{"formula": "amorphous Ga-Zn-O with Ga:Zn = 1:5", "case": "O atom (bonded to 4 Zn; 2.86 Å from the defect) at interstitial H (charge -1; as H on metal; nearest metals Zn at 1.6 Å, Zn at 1.7 Å, Zn at 2.8 Å, Zn at 3.1 Å and Zn at 3.2 Å)", "xc": "HSE06 on r2SCAN geometries", "remark": "such values missed their lab check; a learned potential made the glass; usually not the lowest form at this charge; includes a lasting rearrangement of the glass", "¹⁷O QCC (C_Q) [MHz]": -1.60}
{"formula": "amorphous In-Zn oxide (In:Zn = 2:1)", "case": "O atom (bonded to 2 In and 2 Zn; 3.42 Å from the defect) at an O vacancy holding one H (charge -1; as H on metal; the missing O was bonded to 4 In; nearest metals In at 2.0 Å, In at 2.2 Å, In at 2.3 Å, In at 2.6 Å and Zn at 3.5 Å)", "xc": "HSE06 on r2SCAN geometries", "remark": "such values missed their lab check; a learned potential made the glass; it may ionize in a larger cell; metals trap two of the electrons, and in HSE06 such forms are almost never as stable as charge +1", "¹⁷O QCC (C_Q) [MHz]": -2.19}
{"formula": "amorphous In-Zn-O with In:Zn = 1:2", "case": "O atom (bonded to 2 In and 2 Zn; 2.90 Å from the defect) at an O vacancy holding two H (charge +2; as one H on metal and a hydroxyl; the missing O was bonded to 1 In and 3 Zn; nearest metals Zn at 1.9 Å, Zn at 2.0 Å, In at 2.2 Å, Zn at 2.2 Å and Zn at 2.8 Å)", "xc": "HSE06 on r2SCAN geometries", "remark": "such values missed their lab check; a learned potential made the glass; the sign means little, as η is near 1", "¹⁷O QCC (C_Q) [MHz]": -2.76}
{"formula": "amorphous In-Ga-Zn oxide (In:Ga:Zn = 2:1:3)", "case": "O atom (bonded to 1 In and 2 Ga at 1.83 to 2.23 Å), defect-free, quenched sample 4", "xc": "HSE06 on r2SCAN geometries", "remark": "such values missed their lab check; a learned potential made the glass", "¹⁷O QCC (C_Q) [MHz]": 4.23}
{"formula": "amorphous In-Ga-O with In:Ga = 3:1", "case": "O atom (bonded to 4 In; 3.90 Å from the defect) at an O vacancy (charge 0; the missing O was bonded to 4 In; nearest metals In at 1.5 Å, In at 2.2 Å, In at 2.2 Å, In at 2.5 Å and In at 3.7 Å)", "xc": "HSE06 on r2SCAN geometries", "remark": "such values missed their lab check; a learned potential made the glass", "¹⁷O QCC (C_Q) [MHz]": 1.93}
{"formula": "amorphous In-Ga-Zn oxide (In:Ga:Zn = 1:1:2)", "case": "O atom (bonded to 1 In, 1 Ga and 3 Zn; to 1 In, 1 Ga and 2 Zn without the defect; 3.19 Å from the defect) at an O vacancy (charge +2; the missing O was bonded to 4 In; nearest metals In at 2.3 Å, In at 2.4 Å, In at 2.4 Å, Zn at 2.8 Å and In at 3.3 Å)", "xc": "LAK on r2SCAN geometries", "remark": "such values missed their lab check; a learned potential made the glass; includes a lasting rearrangement of the glass", "¹⁷O QCC (C_Q) [MHz]": 2.74}
{"formula": "In-Ga-Zn oxide (amorphous, 3:2:1 metal atomic ratio)", "case": "O atom (bonded to 2 In, 1 Ga and 1 Zn; 3.57 Å from the defect) at an O vacancy holding one H (charge +1; as H on metal; the missing O was bonded to 2 In, 1 Ga and 1 Zn; nearest metals Ga at 1.8 Å, Zn at 2.1 Å, In at 2.2 Å, In at 2.5 Å and In at 3.4 Å)", "xc": "LAK on r2SCAN geometries", "remark": "such values missed their lab check; a learned potential made the glass", "¹⁷O QCC (C_Q) [MHz]": 2.53}
{"formula": "amorphous Ga-Zn-O with Ga:Zn = 2:1", "case": "O atom (bonded to 2 Ga and 1 Zn at 1.80 to 1.91 Å), defect-free, quenched sample 4", "xc": "r2SCAN", "remark": "such values missed their lab check; a learned potential made the glass", "¹⁷O QCC (C_Q) [MHz]": 4.66, "quadrupolar asymmetry": 0.86}
{"formula": "amorphous Ga-Zn-O with Ga:Zn = 1:1", "case": "O atom (bonded to 1 Ga and 2 Zn; to 2 Ga and 2 Zn without the defect; 3.39 Å from the defect) at interstitial H (charge +1; as a hydroxyl; nearest metals Ga at 2.3 Å, Zn at 2.4 Å, Zn at 2.5 Å, Ga at 2.7 Å and Ga at 2.8 Å)", "xc": "HSE06 on r2SCAN geometries", "remark": "such values missed their lab check; a learned potential made the glass", "¹⁷O QCC (C_Q) [MHz]": 4.61}
{"formula": "amorphous In-Ga-Zn oxide (In:Ga:Zn = 2:3:1)", "case": "O atom (bonded to 2 In and 2 Ga at 1.87 to 2.41 Å), defect-free, quenched sample 5", "xc": "r2SCAN", "remark": "such values missed their lab check; a learned potential made the glass; the sign means little, as η is near 1", "¹⁷O QCC (C_Q) [MHz]": 2.69, "quadrupolar asymmetry": 0.98}
{"formula": "amorphous In-Zn-O with In:Zn = 1:3", "case": "O atom (bonded to 2 In and 2 Zn at 1.96 to 2.28 Å), defect-free, quenched sample 7", "xc": "r2SCAN", "remark": "such values missed their lab check; a learned potential made the glass", "¹⁷O QCC (C_Q) [MHz]": 3.03, "quadrupolar asymmetry": 0.78}
{"formula": "amorphous In-Ga-O with In:Ga = 2:1", "case": "O atom (bonded to 2 In and 1 Ga at 1.91 to 2.12 Å), defect-free, quenched sample 5", "xc": "HSE06 on r2SCAN geometries", "remark": "such values missed their lab check; a learned potential made the glass", "¹⁷O QCC (C_Q) [MHz]": 3.24}
{"formula": "amorphous InGaZnO4 of low density (5.53 g/cm³)", "case": "O atom (bonded to 2 Ga; to 2 Ga and 1 Zn without the defect; 3.51 Å from the defect) at an O vacancy (charge +2; the missing O was bonded to 1 In, 1 Ga and 2 Zn; nearest metals Zn at 1.5 Å, Ga at 2.3 Å, In at 2.4 Å, Ga at 3.2 Å and Zn at 3.3 Å)", "xc": "LAK on r2SCAN geometries", "remark": "such values missed their lab check; a learned potential made the glass", "¹⁷O QCC (C_Q) [MHz]": 4.22}
{"formula": "In-Ga-Zn oxide (amorphous, 1:2:1 metal atomic ratio)", "case": "O atom (bonded to 1 In and 2 Ga at 1.86 to 2.14 Å), defect-free, quenched sample 6", "xc": "r2SCAN", "remark": "such values missed their lab check; a learned potential made the glass", "¹⁷O QCC (C_Q) [MHz]": 5.45, "quadrupolar asymmetry": 0.18}
{"formula": "amorphous In-Ga-O with In:Ga = 1:5", "case": "O atom (bonded to 2 Ga; 3.97 Å from the defect) at an O vacancy with two H 4.2 and 7.2 Å away (charge +2; as one H on metal and a hydroxyl; the missing O was bonded to 3 Ga; the metals nearest to the vacant site are Ga at 1.9 Å, Ga at 2.2 Å, Ga at 2.3 Å, Ga at 3.0 Å and Ga at 3.0 Å)", "xc": "HSE06 on r2SCAN geometries", "remark": "such values missed their lab check; a learned potential made the glass", "¹⁷O QCC (C_Q) [MHz]": 5.40}
{"formula": "amorphous In-Ga-O with In:Ga = 1:2", "case": "O atom (bonded to 1 In and 2 Ga; 3.40 Å from the defect) at interstitial H (charge -1; as a hydroxyl; nearest metals Ga at 2.3 Å, Ga at 2.5 Å, In at 2.5 Å, Ga at 2.9 Å and In at 3.0 Å)", "xc": "HSE06 on r2SCAN geometries", "remark": "such values missed their lab check; a learned potential made the glass; metals trap two of the electrons, and in HSE06 such forms are almost never as stable as charge +1; includes a lasting rearrangement of the glass", "¹⁷O QCC (C_Q) [MHz]": 5.94}
{"formula": "In-Ga-Zn oxide (amorphous, 2:1:2 metal atomic ratio)", "case": "O atom (bonded to 2 In and 1 Ga; 2.15 Å from the defect) at interstitial H (charge +1; as a hydroxyl; nearest metals Ga at 2.4 Å, Zn at 2.4 Å, Ga at 2.9 Å, Zn at 3.0 Å and In at 3.3 Å)", "xc": "r2SCAN", "remark": "such values missed their lab check; a learned potential made the glass", "¹⁷O QCC (C_Q) [MHz]": 4.80, "quadrupolar asymmetry": 0.44}
{"formula": "In-Ga-Zn oxide (amorphous, 1:3:6 metal atomic ratio)", "case": "O atom (bonded to 1 In and 2 Ga; 3.55 Å from the defect) at an O vacancy holding one H (charge +1; as H on metal; the missing O was bonded to 1 Ga and 3 Zn; nearest metals Zn at 1.8 Å, Zn at 1.8 Å, Zn at 2.7 Å, Zn at 2.9 Å and Ga at 2.9 Å)", "xc": "LAK on r2SCAN geometries", "remark": "such values missed their lab check; a learned potential made the glass; includes a lasting rearrangement of the glass", "¹⁷O QCC (C_Q) [MHz]": 5.07}
{"formula": "amorphous In-Ga-O with In:Ga = 1:1", "case": "O atom (bonded to 2 In and 1 Ga; 2.90 Å from the defect) at an O vacancy (charge 0; the missing O was bonded to 2 In and 2 Ga; nearest metals In at 2.0 Å, Ga at 2.0 Å, Ga at 2.4 Å, In at 2.9 Å and In at 3.4 Å)", "xc": "LAK on r2SCAN geometries", "remark": "such values missed their lab check; a learned potential made the glass; the sign means little, as η is near 1", "¹⁷O QCC (C_Q) [MHz]": 4.96}
{"formula": "In-Ga-Zn oxide (amorphous, 3:1:1 metal atomic ratio)", "case": "O atom (bonded to 2 In and 2 Zn; 2.97 Å from the defect) at an O vacancy (charge +2; the missing O was bonded to 3 In; nearest metals In at 2.4 Å, In at 2.5 Å, In at 3.0 Å, Zn at 3.1 Å and In at 3.2 Å)", "xc": "HSE06 on r2SCAN geometries", "remark": "such values missed their lab check; a learned potential made the glass", "¹⁷O QCC (C_Q) [MHz]": 2.50}
{"formula": "amorphous In-Zn-O with In:Zn = 1:5", "case": "O atom (bonded to 2 In and 1 Zn at 1.95 to 2.06 Å), defect-free, quenched sample 3", "xc": "HSE06 on r2SCAN geometries", "remark": "such values missed their lab check; a learned potential made the glass", "¹⁷O QCC (C_Q) [MHz]": 5.63}
{"formula": "amorphous Ga-Zn-O with Ga:Zn = 5:1", "case": "O atom (bonded to 2 Ga and 1 Zn; 2.42 Å from the defect) (the lower in coupling of 2 such) at interstitial H (charge -1; as a hydroxyl; nearest metals Ga at 2.5 Å, Zn at 2.6 Å, Ga at 2.7 Å, Zn at 2.8 Å and Ga at 3.0 Å)", "xc": "LAK on r2SCAN geometries", "remark": "such values missed their lab check; a learned potential made the glass; metals trap two of the electrons", "¹⁷O QCC (C_Q) [MHz]": 4.32}
{"formula": "In-Ga-Zn oxide (amorphous, 5:1:6 metal atomic ratio)", "case": "O atom (bonded to 2 In, 1 Ga and 1 Zn; 3.08 Å from the defect) at an O vacancy holding one H (charge -1; as H on metal; the missing O was bonded to 3 In and 1 Ga; nearest metals In at 2.2 Å, In at 2.6 Å, Ga at 2.7 Å, In at 2.8 Å and In at 3.3 Å)", "xc": "LAK on r2SCAN geometries", "remark": "such values missed their lab check; a learned potential made the glass; it may ionize in a larger cell; metals trap two of the electrons, and in HSE06 such forms are almost never as stable as charge +1", "¹⁷O QCC (C_Q) [MHz]": 1.72}
{"formula": "In-Ga-Zn oxide (amorphous, 10:1:1 metal atomic ratio)", "case": "O atom (bonded to 3 In and 1 Ga; 3.99 Å from the defect) at an O vacancy with one H 3.3 Å away (charge -1; as H on metal; the missing O was bonded to 2 Ga and 1 Zn; the metals nearest to the vacant site are Ga at 1.6 Å, In at 2.0 Å, Ga at 2.2 Å, Zn at 3.3 Å and In at 3.7 Å)", "xc": "LAK on r2SCAN geometries", "remark": "such values missed their lab check; a learned potential made the glass; it may ionize in a larger cell; metals trap two of the electrons, and in HSE06 such forms are almost never as stable as charge +1; includes a lasting rearrangement of the glass; the sign means little, as η is near 1", "¹⁷O QCC (C_Q) [MHz]": 2.05}